Computed values

a collision-limit estimate on ωB97M(2)//PBE0-D3(BJ) gives the gas-phase reaction Hf(iPr)(OMe)3 → Hf(OMe)3 + iPr (remark: not checked against measurements) a log₁₀ of the upper-bound high-pressure-limit rate coefficient in s⁻¹ at 200 °C of -10.2, a log₁₀ of the upper-bound high-pressure-limit rate coefficient in s⁻¹ at 300 °C of -4.7 and a log₁₀ of the upper-bound high-pressure-limit rate coefficient in s⁻¹ at 400 °C of -0.8.
r²SCAN+rVV10 predicts that the reaction butanal → C4H7O* + H* (by C-H scission) on clean (110) surface of tungsten (slab cell with a surface area of 1.13 nm²) (remark: this method missed its lab check on barriers) has an energy barrier with respect to the adsorbed state of 0.34 eV and an apparent barrier (transition state vs. separated reactants) of -2.42 eV.
LAK on r²SCAN geometries predicts that a Ga atom (bonded to 4 O; 3.32 Å from the defect) at an O vacancy holding two H (charge 0; as two H on metals; the missing O was bonded to 2 In and 1 Zn; nearest metals In at 2.0 Å, In at 2.4 Å, Zn at 3.2 Å, Ga at 3.3 Å and Ga at 3.6 Å) in InGaZnO4 (amorphous) (remark: such values missed their lab check; a learned potential made the glass; the sign means little, as η is near 1) has a ⁷¹Ga quadrupolar coupling constant C_Q of -12.3 MHz.
scalar-relativistic r²SCAN predicts that the helium–technetium neutral-atom pair in isolation (lowest-energy state found, ratio of the interatomic potential to the unscreened nuclear repulsion) (remark: not checked against measurements; r2SCAN's free Tc atom has a configuration that isn't the lowest in CCSD(T)) has a screening function φ(2 Å) of 0.000899, a screening function φ(2.2 Å) of 0.000592, a screening function φ(2.4 Å) of 0.000400 and a screening function φ(2.6 Å) of 0.000270.
r²SCAN predicts that the F_O–Va_Si center in α-quartz SiO2 (charge -1, C1 symmetry, local vibrational mode: the 2nd highest of 2, mainly a stretch of Si-F, in a phonon gap) has a proportion of the vibrational mode's kinetic energy localised on the fluorine of the defect of 0.50, a fractional contribution to the mode kinetic energy from a Si neighbour 1.57 Å away from the F of the defect of 0.40 and a vibration angle of the defect's F atom with respect to the c-axis of 66 degrees.
LAK on r²SCAN geometries gives an O atom (bonded to 3 In; 3.13 Å from the defect) at an O vacancy holding two H (charge 0; as two H on metals; the missing O was bonded to 4 In; nearest metals In at 2.1 Å, In at 2.2 Å, In at 2.7 Å, In at 3.0 Å and In at 3.5 Å) in amorphous ternary oxide containing indium and zinc in a mole ratio of 2 to 1 (remark: such values missed their lab check; a learned potential made the glass; the structure isn't a minimum in HSE06) a ¹⁷O quadrupole coupling constant (C_Q) of 5.09 MHz.
PBEsol with a finer k-mesh on r²SCAN+rVV10 geometries gives the CoSi2(001)/Pca2_1-HfO2(001)/CoSi2(001) junction in short circuit with Co termination of both electrodes (tFE = 8 cation layers, CoSi2 (fluorite type) strained to match the FE, single domain, abrupt electrode/FE interfaces, P = 0 for cubic fluorite) (remark: the same calculation in r2SCAN+rVV10 missed its lab check; the electrode is strained by up to 5.6%; includes any change in the interface's bonding) a change in electron Schottky barrier height on polarization reversal (P away from minus toward the electrode) of -1.11 eV.
rev-vdW-DF2 predicts that a single titanium atom substituted into the rhodium lattice 3.7 Å beneath the (100) face has a z(Ti) − z(top atoms of clean surface) of -3.74 Å, a shift of Ti from its lattice site of 0.01 Å, a Ti–Rh NN distance of 2.68 Å, an atoms-in-molecules (AIM) charge of titanium of 1.38 e and a largest shift in a host atom's position of 0.04 Å.
B3LYP-D4/C-PCM with 12 explicit outer waters gives [Si(C3H2O4)(C3H3O4)(OH)(H2O)2] in aqueous solution (octahedral, singlet, ligand bound by 3 carboxyl O, protonated at carboxyl O; ligand, in any protonation state: malonate) an average Si–O bond distance for coordinated carboxy groups of 1.785 Å, an average Si–O(hydroxide) bond length of 1.696 Å, an average Si–OH₂ bond length of 1.839 Å, a total number of HBs donated to the outer solvating waters of 4 and a number of HOH···solute hydrogen bonds from the outer waters of 6.
transition-state theory on optB88-vdW//r²SCAN+rVV10 predicts that MoOCl4 adsorbed on amorphous WO3 with 4.1 OH/nm² (model of the native oxide on W) (surface cell area 1.46 nm², p = 10 Pa) (remark: not checked against measurements; one patch of a glass that a learned potential made) has a log10 of the fractional coverage of physisorbed or chemisorbed intact molecules in equilibrium with the gas at 250 °C, not counting reactions of -4.1.
ωB97M-V//r²SCAN+rVV10 gives atomic Cl adsorbed on bare β-Si3N4(10-10) (coverage 0.76 per nm²) (remark: not checked against measurements) a ΔE_ads (negative means binding) of -4.06 eV and an E_ads (vs. ½ Cl2) of -2.81 eV.
GGA-PBEsol predicts that wurtzite-structure AlN with 16.7% of its cation sites occupied by Y ((0001) film, -1% epitaxial strain, one Al40Y8N48 SQS supercell, single-domain state) (remark: not checked against measurements) has an elastic stiffness constant C11 of 307 GPa, an elastic stiffness constant C12 of 145 GPa, an elastic stiffness constant C13 of 121 GPa, an elastic stiffness constant C33 of 284 GPa and an elastic stiffness constant C44 of 83 GPa.